[MS-B86bl] orthorhombic MnIrO4 in Pmc2_1, no. 26 (remark: doubtful: differences from other cells or methods may come from unequal k-meshes, smearings or other settings): spin polarisation near the Fermi level = 43.59 %
[Stillinger-Weber (force field)] rhombohedral Cd5Zn2Te7 in R3m, no. 160: shear modulus (Hill average) = 20.05 GPa, Young's modulus (Hill average) = 52.54 GPa, elastic constant C11 = 78.71 GPa, elastic constant C12 = 33.89 GPa, elastic constant C13 = 29.27 GPa, elastic constant C33 = 73.57 GPa
[DFT-PBEsol] rhombohedral Co4PtRh3 in R3m, no. 160: density = 12.36 g/cm³, mean distance to the nearest neighbour = 2.498 Å, lattice constant a = 2.618 Å, lattice constant c = 50.21 Å, mean distance from the Rh site to its 12 nearest neighbours = 2.632 Å
[DFT-r2SCAN] A-type terbium(III) oxide, +2% biaxial strain in the (0001) plane, other dimensions held: largest spin moment on one atom = 5.837 μB, energy relative to the unstrained cell = 12.01 meV/atom, mean in-plane stress, positive in tension = 7.065 GPa